[ωB97M-V/SMD//B3LYP-D4] first activated complex formed when an aqueous OH⁻ ion breaks the silicon–oxygen bond of the SiO2 model compound Si(OH)3-OSi(OSiH3)3, 3 further explicit waters, etchant at 1 mol/L, associative path; at this point: Si-O forms and H transfer: Wiberg bond order between the central Si and the leaving O = 0.58, IAO atomic charge at the Si centre = 1.87 e, partial charge on the leaving oxygen from intrinsic atomic orbital analysis = -1.03 e, forming-bond Si–O Wiberg index = 0.30
[rev-vdW-DF2//r2SCAN+rVV10] CoO(s) (Fm-3m), etch reaction CoO(s) + 2 H(Me2amd)(g) → Co(Me2amd)2(g) + H2O(g) (Me2amd = N,N'-dimethylacetamidinate) (remark: only r2SCAN+rVV10 has a lab check's verdict; another spin state is close in energy): energy of the overall reaction per atom removed = 0.53 eV
[r2SCAN] B2 Ti1 (P6/mmm), AlB2-type, (0001)[2-1-10] shear, other stress components relaxed: small-strain shear modulus = 266 GPa
[r2SCAN] Ca at the coincidence interface between Cu(111) and bcc Ta(110), one solute per 0.78 nm² of interface, lattice-matched at 14:10 surface cells with a 10.2° twist, mismatch strain of 3.1% and -2.7% taken up by Ta (remark: this method missed its lab check; an idealized interface, with no sites tried inside the Ta; the conductor would break within itself first): solute-induced change in the work of separation per solute atom in the Rice-Wang model, solute on the Cu side after fracture (negative = embrittling) = -1.99 eV, change in work of separation per unit area (solute on the Cu fracture surface) = -0.41 J m⁻²
[PBEsol] Al1 Sc2 (P6_3/mmc), random substitution of scandium by aluminum, 9% of Sc sites, equivalent to 5.9 per 100 total lattice sites: N(EF) = 1.0 states/(eV atom)
[PBEsol ΔSCF on r2SCAN geometries] amorphous SiO2 between Pt(111) electrodes, Si atom (bonded to 4 O at 1.61 to 1.62 Å; 4.3 Å into the amorphous SiO2 from the electrode's outer plane) in a stack (remark: atoms' shifts narrowly missed their lab check; one small model of the interface; the stack has a lower, rebuilt form; the oxide's binding energies are probably too high): Si 2p BE (vs. EF, calibrated to one measured line) = 102.77 eV
[PBEsol on HSE06 geometries] cubic Y2O3, Hf-for-Y substitution complexed with a Hf-for-Y substitution (HfY–HfY), charge -1, spin 1/2, on the Y site with 6 O at a mean 2.28 Å and the Y site with 6 O at a mean 2.28 Å, about C1 symmetry, nucleus: O with 4 Y at 2.23 to 2.27 Å, 4.42 Å from the atom with the most spin: ¹⁷O A_iso = -11.0 MHz, anisotropic ¹⁷O hyperfine coupling constant b (A∥ = a + 2b) = -2.69 MHz, quadrupolar coupling constant χ of oxygen-17 = -0.89 MHz, integrated spin magnetization in the atom's Voronoi volume = 0.056 electrons
[transition-state theory with Eckart tunneling on ωB97M-V//ωB97X-D3(BJ)] gas-phase ligand exchange InF3 + Si(CH3)3(N(CH3)2) → In(N(CH3)2)F2 + SiF(CH3)3 (remark: not checked against measurements; overstated, as the saddle lies below the reactants): log10(k∞/k_coll) at 100 °C = 0.0, log10(k∞/k_coll) at 200 °C = -0.4, log10(k∞/k_coll) at 300 °C = -1.3, log10(k∞/k_coll) at 400 °C = -2.1
[r2SCAN molecular dynamics] S2 W1, W knock-on, 2H polytype, coordinated by 6 S, 150-atom supercell, T = 0 K, r2SCAN+rVV10 lattice parameters, recoil direction about 3° from [-1010] and 38° from the direction to a bonded neighbor, impact parameter 1.5 Å with the S atom 1.9 Å ahead (remark: may be off, as a trajectory didn't conserve energy well): maximum PKA displacement at a recoil energy of 32.6 eV = 4.02 angstrom
[LC-ωPBE-D3(BJ)/SMD//B3LYP-D4] oxidative attack of aqueous H2O2, together with HF, on the Si–Ge bond of the SiGe model cluster Si(GeH3)2(OH)-GeH3, nonconcerted oxidation, 3 additional explicit H₂O, 1 M preformed etchant complex (remark: this method missed its lab check; a structure keeps a stray imaginary mode; ωB97M-V's barriers for Ge and SiGe are far above those from measured etch rates): Gibbs free energy barrier at 25 °C (largest rise from the reactants or any preceding minimum) = 110.5 kJ/mol, base-10 logarithm of the per-bond Eyring rate in s⁻¹ at 25 °C and a pre-associated etchant concentration of 1 mol L⁻¹ = -6.6
[HISS] interstitial H near the interface of orthorhombic HfO2(100) on amorphous SiO2, 1.9 Å into the amorphous SiO2 from interface 1, bonded to 1 O at charge +1, bonded to 1 Si at charge -1, Fermi level at the VBM of orthorhombic HfO2, against H2 molecules (remark: one site in one model; the H stays a proton, with its electrons on the stack's own atoms; not checked against measurements): formation energy, charge state 0 = 1.78 eV
[G0W0@ωB97X-D3(BJ)//ωB97X-D3(BJ)] gaseous Hf(SiH3)Cl3, name: trichloro(silyl)hafnium (remark: not checked against measurements): vertical ionization energy from occupied level 7 (counted from the HOMO, degenerate levels as one) = 13.6 eV, vertical ionization energy from occupied level 8 (counted from the HOMO, degenerate levels as one) = 14.2 eV, vertical ionization energy from occupied level 9 (counted from the HOMO, degenerate levels as one) = 17.7 eV, vertical ionization energy from occupied level 10 (counted from the HOMO, degenerate levels as one) = 25.0 eV
[LAK on r2SCAN geometries] amorphous phase of In-Ga-Zn-O with 2:3:1 cation stoichiometry, O atom (bonded to 3 Ga; 3.74 Å from the defect) at an O vacancy with one H 2.0 Å away (charge -1; as H on metal; the missing O was bonded to 1 In and 2 Ga; the metals nearest to the vacant site are In at 1.5 Å, Ga at 2.0 Å, Ga at 2.6 Å, Zn at 3.3 Å and Ga at 3.4 Å) (remark: such values missed their lab check; a learned potential made the glass; it may ionize in a larger cell; metals trap two of the electrons, and in HSE06 such forms are almost never as stable as charge +1): ¹⁷O quadrupolar coupling constant C_Q = 4.49 MHz
[r2SCAN+rVV10] H2 adsorbed on the clean β-Si3N4(0001) surface, coverage 0.67 per nm², reacted: split into H (on N) and H (on Si), 1 H-H bond opened (remark: not checked against measurements; the surface is metastable, as it has a lower form): energy of reactive adsorption from the gas phase, negative for exothermic adsorption = -2.24 eV
[PBE0-D3(BJ)/SMD//B3LYP-D4] the aqueous cleavage of the Ge-Ge bond of Ge(GeH3)(OH)2-GeH3 (a cluster model of germanium) by HF2⁻, no further explicit waters, etchant at 1 mol/L, associative path (remark: this method missed its lab check; with so few waters the barrier may be far off; ωB97M-V's barriers for Ge and SiGe are far above those from measured etch rates): Gibbs free energy barrier at 25 °C (largest rise from the reactants or any preceding minimum) = 103.3 kJ/mol, log10(k_Eyring/s⁻¹) per bond at 25 °C with 1 mol/L etchant = -5.3
[ωB97M-V/SMD//B3LYP-D4 with 12 explicit outer waters] aqueous [Ti(C6H4O2)2(OH)2]²⁻, octahedral, singlet, ligand bound by 4 phenolic O; ligand, in any protonation state: catecholate: total IAO charge on the outer water molecules = -0.63 e